Calculated properties

With r2SCAN+rVV10, we obtain for SiMe3(NHSiMe3) adsorbed on α-cristobalite SiO2(101) with 4.9 Si-CH3 per nm² (molecular adsorption, coverage 0.61 nm⁻²) an E_def,surf of 0.04 eV, an adsorbate deformation energy of 0.06 eV, an interaction energy (E_int) of the distorted fragments, adsorbate and surface of -0.57 eV and a non-local dispersion part of the adsorption energy of -0.43 eV.
With r2SCAN+rVV10, we obtain for NF3/OH:4H-SiC(0001), with each top-layer Si bonded to a single OH (molecular adsorption, coverage 1.02 nm⁻²) (remark: an idealized termination) an E_def,surf of 0.00 eV, an adsorbate deformation energy of 0.00 eV, an interaction energy (E_int) of the distorted fragments, adsorbate and surface of -0.22 eV, a non-local dispersion part of the adsorption energy of -0.14 eV, a ΔZPE of adsorption of 0.02 eV and a maximum harmonic frequency of the adsorbate of 1047 cm⁻¹.
With r2SCAN+rVV10, we obtain for adsorbed BH3 on hydroxylated alpha-Al2O3(0001), 15.3 bridging OH/nm² (molecular adsorption, coverage 0.73 nm⁻²) an E_def,surf of 0.32 eV, an adsorbate deformation energy of 0.84 eV, an interaction energy (E_int) of the distorted fragments, adsorbate and surface of -2.86 eV, a non-local dispersion part of the adsorption energy of -0.16 eV, a ΔZPE of adsorption of 0.15 eV and a maximum harmonic frequency of the adsorbate of 2450 cm⁻¹.
With r2SCAN+rVV10, we obtain for adsorbed TiCl4 on amorphous HfO2 at an OH coverage of 6.7 groups per nm² (molecular adsorption, coverage 0.84 nm⁻²) (remark: one small patch, and a learned potential made the glass; a bond of the surface opens) an E_def,surf of 4.53 eV, an adsorbate deformation energy of 2.82 eV, an interaction energy (E_int) of the distorted fragments, adsorbate and surface of -9.61 eV, a non-local dispersion part of the adsorption energy of -0.53 eV, a ΔZPE of adsorption of 0.03 eV and a maximum harmonic frequency of the adsorbate of 861 cm⁻¹.
With r2SCAN+rVV10, we obtain for MeCHO adsorbed on bare Co(0001) (coverage 1.19 per nm², intact) an E_def,surf of 0.15 eV, an adsorbate deformation energy of 1.33 eV, an interaction energy (E_int) of the distorted fragments, adsorbate and surface of -2.72 eV and a non-local dispersion part of the adsorption energy of -0.34 eV.
With r2SCAN+rVV10, we obtain for SiMe3(NMe2) adsorbed on bare hexagonal La2O3(0001) (molecular adsorption, coverage 0.83 nm⁻²) an E_def,surf of 0.08 eV, an adsorbate deformation energy of 0.14 eV, an interaction energy (E_int) of the distorted fragments, adsorbate and surface of -1.17 eV and a non-local dispersion part of the adsorption energy of -0.50 eV.
Calculations on SiH3(NiPr2) on hydroxylated anatase TiO2(001) with 4.7 terminal OH per nm² (molecular adsorption, coverage 0.78 nm⁻²) with r2SCAN+rVV10 (remark: the real surface's reconstruction is left out) yield an E_def,surf of 0.27 eV, an adsorbate deformation energy of 0.12 eV, an interaction energy (E_int) of the distorted fragments, adsorbate and surface of -1.28 eV and a non-local dispersion part of the adsorption energy of -0.42 eV.
Calculations on Ta(NtBu)(NEt2)3 adsorbed on bare bixbyite Y2O3(111) (coverage 0.52 per nm², intact) with r2SCAN+rVV10 yield an E_def,surf of 0.75 eV, an adsorbate deformation energy of 1.98 eV, an interaction energy (E_int) of the distorted fragments, adsorbate and surface of -5.62 eV and a non-local dispersion part of the adsorption energy of -1.29 eV.
Calculations on clean p(2×2) Si(100) with tilted (buckled) surface dimers and adsorbed H2S (molecular adsorption, coverage 0.85 nm⁻²) with r2SCAN+rVV10 (remark: at best metastable, as a reacted form is lower in r2SCAN+rVV10) yield an E_def,surf of 0.19 eV, an adsorbate deformation energy of 0.02 eV, an interaction energy (E_int) of the distorted fragments, adsorbate and surface of -1.22 eV, a non-local dispersion part of the adsorption energy of -0.15 eV, a ΔZPE of adsorption of 0.07 eV and a maximum harmonic frequency of the adsorbate of 2494 cm⁻¹.
Calculations on AlH3(NMe3) adsorbed on bare Mo(110) (molecular adsorption, coverage 0.89 nm⁻²) with r2SCAN+rVV10 (remark: at best metastable, as a reacted form is lower in r2SCAN+rVV10) yield an E_def,surf of 0.21 eV, an adsorbate deformation energy of 0.87 eV, an interaction energy (E_int) of the distorted fragments, adsorbate and surface of -5.03 eV and a non-local dispersion part of the adsorption energy of -0.50 eV.
With r2SCAN+rVV10, we obtain for N2 on the 2×1 reconstructed Ge(100) surface terminated by one H per dimer atom (molecular adsorption, coverage 0.78 nm⁻²) an E_def,surf of 0.00 eV, an adsorbate deformation energy of 0.00 eV, an interaction energy (E_int) of the distorted fragments, adsorbate and surface of -0.12 eV, a non-local dispersion part of the adsorption energy of -0.10 eV, a ΔZPE of adsorption of 0.02 eV and a maximum harmonic frequency of the adsorbate of 2420 cm⁻¹.
Calculations on imidazole adsorbed on amorphous Si3N4 with 4.3 NH2 and 4.3 NH per nm² (molecular adsorption, coverage 0.86 nm⁻²) with r2SCAN+rVV10 (remark: one small patch, and a learned potential made the glass; the surface is metastable, as it has a lower form) yield an E_def,surf of 0.14 eV, an adsorbate deformation energy of 0.03 eV, an interaction energy (E_int) of the distorted fragments, adsorbate and surface of -1.13 eV and a non-local dispersion part of the adsorption energy of -0.29 eV.
Calculations on H2 adsorbed on a bare MgO(100) slab (molecular adsorption, coverage 0.71 nm⁻²) with r2SCAN+rVV10 yield an E_def,surf of 0.00 eV, an adsorbate deformation energy of 0.00 eV, an interaction energy (E_int) of the distorted fragments, adsorbate and surface of -0.08 eV, a non-local dispersion part of the adsorption energy of -0.04 eV, a ΔZPE of adsorption of 0.06 eV and a maximum harmonic frequency of the adsorbate of 4346 cm⁻¹.
Calculations on SiHCl3 over W(110) half covered by a (2×1) O adlayer in threefold hollows (molecular adsorption, coverage 0.88 nm⁻²) with r2SCAN+rVV10 (remark: at best metastable, as a reacted form is lower in r2SCAN+rVV10) yield an E_def,surf of 0.00 eV, an adsorbate deformation energy of 0.01 eV, an interaction energy (E_int) of the distorted fragments, adsorbate and surface of -0.52 eV, a non-local dispersion part of the adsorption energy of -0.37 eV, a ΔZPE of adsorption of 0.01 eV and a maximum harmonic frequency of the adsorbate of 2324 cm⁻¹.
With r2SCAN+rVV10, we obtain for aniline adsorbed on fluorinated β-Ga2O3(010), with 2.9 terminal F and 8.7 bridging F per nm² (molecular adsorption, coverage 0.73 nm⁻²) (remark: the surface is metastable, as it has a lower form; a bond of the surface opens) an E_def,surf of 1.35 eV, an adsorbate deformation energy of 0.13 eV, an interaction energy (E_int) of the distorted fragments, adsorbate and surface of -3.75 eV and a non-local dispersion part of the adsorption energy of -0.44 eV.
Calculations on the SiH2I2 adsorption complex on clean Ir(111) (molecular adsorption, coverage 0.98 nm⁻²) with r2SCAN+rVV10 (remark: at best metastable, as a reacted form is lower in r2SCAN+rVV10) yield an E_def,surf of 0.12 eV, an adsorbate deformation energy of 0.06 eV, an interaction energy (E_int) of the distorted fragments, adsorbate and surface of -1.51 eV, a non-local dispersion part of the adsorption energy of -0.71 eV, a ΔZPE of adsorption of -0.02 eV and a maximum harmonic frequency of the adsorbate of 2218 cm⁻¹.
With r2SCAN+rVV10, we obtain for ZnEt2 adsorbed on bare AlN(10-10) (molecular adsorption, coverage 0.59 nm⁻²) (remark: at best metastable, as a reacted form is lower in r2SCAN+rVV10) an E_def,surf of 0.57 eV, an adsorbate deformation energy of 1.59 eV, an interaction energy (E_int) of the distorted fragments, adsorbate and surface of -4.51 eV and a non-local dispersion part of the adsorption energy of -0.48 eV.
Calculations on BuNH2 adsorbed on bare TiN(100) (molecular adsorption, coverage 0.86 nm⁻²) with r2SCAN+rVV10 yield an E_def,surf of 0.08 eV, an adsorbate deformation energy of 0.05 eV, an interaction energy (E_int) of the distorted fragments, adsorbate and surface of -1.47 eV and a non-local dispersion part of the adsorption energy of -0.47 eV.
With r2SCAN+rVV10, we obtain for OH adsorption on GaN(0001) covered by NH2 on 0.75 and NH3 on 0.25 of the top Ga atoms (molecular adsorption, coverage 0.95 nm⁻²) (remark: the slab has an unscreened polarization field; at best metastable, as a reacted form is lower in r2SCAN+rVV10) an E_def,surf of 0.22 eV, an adsorbate deformation energy of 0.00 eV, an interaction energy (E_int) of the distorted fragments, adsorbate and surface of -0.84 eV, a non-local dispersion part of the adsorption energy of -0.08 eV, a ΔZPE of adsorption of 0.09 eV and a maximum harmonic frequency of the adsorbate of 3772 cm⁻¹.
Calculations on AlCl3 adsorbed on Cu(100), with half a layer of Cl in fourfold hollows (c(2×2)) (molecular adsorption, coverage 0.99 nm⁻²) with r2SCAN+rVV10 yield an E_def,surf of 0.06 eV, an adsorbate deformation energy of 0.20 eV, an interaction energy (E_int) of the distorted fragments, adsorbate and surface of -0.96 eV, a non-local dispersion part of the adsorption energy of -0.32 eV, a ΔZPE of adsorption of 0.02 eV and a maximum harmonic frequency of the adsorbate of 581 cm⁻¹.
With r2SCAN+rVV10, we obtain for Mo(NMe2)4 adsorbed on Ru(0001), with a quarter layer of O in hcp hollows (2×2) (molecular adsorption, coverage 0.99 nm⁻²) (remark: partly dissociated, with a bond stretched by over 18%) an E_def,surf of 0.43 eV, an adsorbate deformation energy of 3.56 eV, an interaction energy (E_int) of the distorted fragments, adsorbate and surface of -7.34 eV and a non-local dispersion part of the adsorption energy of -1.55 eV.
Calculations on acetone adsorbed on bare α-MoO3(010) (molecular adsorption, coverage 0.77 nm⁻²) with r2SCAN+rVV10 yield an E_def,surf of 0.09 eV, an adsorbate deformation energy of 0.02 eV, an interaction energy (E_int) of the distorted fragments, adsorbate and surface of -0.67 eV and a non-local dispersion part of the adsorption energy of -0.27 eV.